CsCl-type potassium bromide was studied in r2SCAN+rVV10, where its 3p-projected electron count per K site in the occupied bands equals 6.0, its VBM-referenced center of mass of the occupied K 3p partial DOS equals -12.28 eV, its 4p-projected electron count per Br site in the occupied bands equals 5.8 and its VBM-referenced center of mass of the occupied Br 4p partial DOS equals -1.02 eV.
TaLaSr2O6 (C2/m) was studied in r2SCAN shifted to the HSE06 gap, where its refractive index along the b axis at 589 nm equals 2.00, its refractive index for 589 nm light polarised at an angle of 6° to the a-axis equals 2.00 and its refractive index at 589 nm for light polarized nearly perpendicular to the ab plane equals 2.03.
AlRhNiHf (F-43m) was studied in DFT (r2SCAN), where its average Bader charge of Hf equals 1.65 e, its average Bader charge of Ni equals -0.94 e, its average Bader charge of Rh equals -2.17 e and its average Bader charge of Al equals 1.46 e.
Within DFT (r2SCAN), Al2Ag7Sr3 (R-3m) is found to have a formation energy per atom of -0.21 eV atom⁻¹.
CuGa2AsTe2 (I-4m2) was studied in r2SCAN+rVV10 shifted to the HSE06 gap, where its refractive index for 589 nm light polarised normal to the c axis equals 3.61 and its RI at 589 nm (along c) equals 4.16.
Within r2SCAN+rVV10, InPa2Sb3 (P-4m2) is found to have a formation energy per atom of -0.57 eV atom⁻¹.
Hf4CN3 (R-3m) was studied in DFT (r2SCAN), where its d_NN(Hf–N) equals 2.26 angstrom and its d_NN(Hf–C) equals 2.27 angstrom.
Within r2SCAN+rVV10, KH2SI (Pmma) is found to have an atomic volume of 29.4 Å³/atom.
Ba3Ti4O9 (C2) was studied in r2SCAN+U, where its bulk modulus B_0 equals 132 GPa.
K3TeF7 (Cm) was studied in DFT (r2SCAN), where its m_h* along b equals 5.4 m_e, its hole band mass in a direction inclined at 2° to [100] equals 7.3 m_e and its m_h at 2° to the (001) plane normal equals 20 m_e.
HfInCuTe3 (P21/m) was studied in r2SCAN+rVV10 shifted to the HSE06 gap, where its RI (long-wavelength limit) equals 3.91, its ion-clamped dielectric constant equals 15.3, its real refractive index (589 nm) equals 4.70, its long-wavelength Δn equals 0.458, its birefringence at 589 nm equals 0.594 and its direct absorption onset at α = 1 μm⁻¹ equals 0.68 eV.
Bi2CuSr (P4/nmm) was studied in r2SCAN+rVV10, where its mass per unit volume equals 8.56 g/cm³.
Zn5Al3 (Cmmm) was studied in DFT (r2SCAN), where its unscreened free-electron (Drude) plasma energy equals 11.22 eV, its lowest bare plasma energy over all polarisations equals 10.94 eV, its lowest bulk plasmon energy equals 13.92 eV, its plasmonic quality factor −ε_1/ε_2 at 633 nm equals 1.3, its solar absorptance of an opaque sample equals 11 % and its T_lum (film thickness 10 nm) equals 13 %.
Within r2SCAN+rVV10 shifted to the HSE06 gap, In4MnCdS8 (P-4) is found to have a refractive index for 589 nm light polarised normal to the c axis of 2.48 and a RI at 589 nm (along c) of 2.46.
Within r2SCAN+rVV10, Sn5GeSb4 (I4/mmm) is found to have a bulk modulus B_0 of 62 GPa.
Within DFT (r2SCAN), spinel MgGa2O4 (Fd-3m) is found to have an electric field gradient asymmetry η at the oxygen nucleus of 0.00, an O quadrupolar coupling constant C_Q (absolute value) of 1.08 MHz and a maximum oxygen nuclear quadrupole resonance (NQR) frequency of 0.324 MHz.
weberite-type TaGd3O7 (C2221) was studied in DFT (r2SCAN), where its asymptotic Curie temperature equals -16 K.
Within r2SCAN+U+rVV10, Li5MnI8 (Cmmm) is found to have a formation energy per atom of -1.12 eV atom⁻¹.
Pt6Pd6Ca (Immm) was studied in DFT (r2SCAN), where its shortest Pt–Pt distance equals 2.64 angstrom, its d_NN(Pd–Pt) equals 2.65 angstrom, its shortest Pd–Pd distance equals 2.73 angstrom and its d_NN(Ca–Pd) equals 3.12 angstrom.
CaRh3B2 (P6/mmm) was studied in DFT (r2SCAN) (remark: metallic, and in good metals electrons carry most of the heat), where its electron thermal conductivity k_e at 300 K (WF law) equals 78 W/m·K, its Pugh ratio (K/G) equals 1.85, its longitudinal acoustic velocity equals 6.72 km/s, its shear-wave speed c_s equals 3.77 km/s, its average acoustic velocity equals 4.19 km/s, its Debye temperature T_D equals 531 K and its κ_min equals 1.4 W/m·K.
Within DFT (r2SCAN), Mn3Ga2Al2 (C2/m) is found to have a bulk modulus B_0 of 99 GPa.
Within DFT (r2SCAN), Pd12Sc2Ge7 (P-6) is found to have a Sc 3d contribution to N(E_F) in states per eV per Sc atom of 0.83, a Pd 4d contribution to N(E_F) in states per eV per Pd atom of 0.15, a Ge 4s contribution to N(E_F) in states per eV per Ge atom of 0.033 and a Ge 4p contribution to N(E_F) in states per eV per Ge atom of 0.27.
Within r2SCAN+rVV10 shifted to the HSE06 gap, Sr5Bi2Sb2 (Cmce) is found to have an a-axis refractive index at 589 nm of 3.93, a refractive index along the b axis at 589 nm of 3.74 and a RI at 589 nm (along c) of 3.84.
Within DFT (r2SCAN), iridium-193 Mössbauer spectra of CuIrTi6 (I4/mmm) is found to have an Ir Mössbauer isomer shift with respect to iridium metal of 2.47 mm/s.